First-principles data

r2SCAN with half a core hole run on amorphous ternary oxide containing gallium and zinc in a mole ratio of 5 to 1, O atom (of a hydroxyl; neighbours Ga at 1.96 Å (which has 5 O), Ga at 1.97 Å (5 O); H at 1.005 Å; 1.01 Å from the defect) at interstitial H (charge +1; as a hydroxyl; nearest metals Ga at 2.3 Å, Ga at 2.4 Å, Ga at 2.5 Å, Ga at 2.6 Å and Ga at 3.4 Å) (remark: such values missed their lab check; a learned potential made the glass; includes a lasting rearrangement of the glass) finished: O K-edge XANES onset shift (same atom, with defect minus without) = 1.61 eV, O K-edge NEXAFS centroid shift referenced to the same atom without the defect = 1.30 eV
rev-vdW-DF2//r2SCAN+rVV10 run on clean InP (110) facet, reaction Zn (adatom) + In (top layer) → Zn (top layer) + In (adatom) (incorporation of an adatom), in-plane supercell area 1.47 nm² (remark: not checked against measurements) finished: ΔE_inc (negative if favourable) = -0.65 eV
HISS run on N on O's site with added H near the interface of amorphous HfO2 on amorphous In3GaZn2O8, 0.5 Å into the amorphous In3GaZn2O8 from interface 1 (remark: one site in one model; a metastable level in HSE06; the glass itself may hold the carrier; the passivant doesn't stay bonded at the defect; the same calculation in HSE06 missed its lab check) finished: (+1/0) charge transition level above the VBM of amorphous In3GaZn2O8 = 0.94 eV
rev-vdW-DF2 run on α-cristobalite SiO2(101) with 4.9 single silanols per nm², band of the rock of CH3 bonded to C (mixed with the skeletal bend at C bonded to three C and O; skeletal bend at Hf bonded to two Cl and three O; the 5th highest in wavenumber of 5 such; one mode per cell) at the reacting site after the step O-HfCl3* + tBuOH → O-HfCl2(OtBu)* + HCl (earlier: HfCl4 binds at O-H and loses Cl as HCl), 1.6 nm² cell (remark: not checked against measurements; the product may have lower forms) finished: IR intensity per cell with the field normal to the surface = 2.0 km/mol
r²SCAN run on carbon (#227), N substituting for C at the Lomer dislocation, Burgers vector 1/2⟨110⟩, line along ⟨110⟩, glide plane (001), core structure: 5/7 ring, one defect per 10.1 Å of line (remark: the crystal between the cell's cores is strongly sheared) finished: dNN(N), bulk, q = +1 = 1.56 angstrom, Löwdin charge of N in the bulk, charge state +1 = 0.00 e
ωB97M-V//r2SCAN+rVV10 run on chlorinated monoclinic HfO2(-111), with 9.2 Cl per nm², reaction Hf(CH3COO)4* → Hf vacancy + Hf(CH3COO)4(g) at a top Hf atom (originally bonded to 4 O and 3 Cl), 1.31 nm² cell (remark: not checked against measurements; includes the strain of a crowded layer; may include a rearrangement of the surface) finished: etch product desorption energy = 4.06 eV
r2SCAN+rVV10 run on clean Ru(0001), band of the rock of CH3 bonded to N (mixed with the antisymmetric N-C stretch of CH3 bonded to N; the 3rd highest in wavenumber of 4 such; one mode per cell) at the reacting site after the step Ta(NMe2)5 → Ta(NMe2)4* + NMe2*, 1.0 nm² per periodic cell (remark: such values missed their lab check in r2SCAN+rVV10; the product may have lower forms) finished: band position (harmonic approximation) = 1037 1/cm, harmonic frequency of the deuterated isotopologue (D replacing H) = 810 1/cm
LAK on r2SCAN geometries run on amorphous Ga-Zn oxide (Ga:Zn = 2:1), O vacancy with one H 3.6 Å away (charge 0; as H on metal; the missing O was bonded to 2 Ga and 1 Zn; the metals nearest to the vacant site are Ga at 1.6 Å, Ga at 1.8 Å, Zn at 2.1 Å, Ga at 3.2 Å and Ga at 3.3 Å) (remark: not checked against measurements; a learned potential made the glass; this form is never the stable one in HSE06) finished: square root of the second central moment of the full EPR spectrum due to In, Ga and H hyperfine interactions = 52.3 mT, standard deviation of the complete electron paramagnetic resonance line shape from hyperfine coupling to all indium, gallium and hydrogen nuclei but the single largest contributor = 31.4 mT, spin delocalization (participation ratio, fraction of the ~170-atom cell) = 0.047